Calculated properties

Formula, Symmetry, Theory, Elastic modulus C44 [GPa], Poisson's ratio (Voigt–Reuss–Hill average), Longitudinal sound velocity vl (polycrystalline) [km s⁻¹], "Speed of sound (shear waves, polycrystal) [km s⁻¹]", Debye temperature from elastic constants [K]
trigonal W4RuRhAl6, "P-3m1, #164", PET-OMat-S (machine-learned potential), 110.3, 0.247, 5.718, 3.314, 448.0
Rb2CsNbO4, I-42m, SevenNet-0+D3(BJ) (machine-learned potential), 12.46, 0.369, 3.419, 1.559, 179.8
CaAgGa3, I-4m2, PET-MAD-S 1.6 (machine-learned potential), 36.53, 0.280, 4.229, 2.339, 286.8
trigonal Zn2InSb2, "P-3m1, #164", MACE-MPA-0 (machine-learned potential), 3.52, 0.400, 2.884, 1.176, 133.6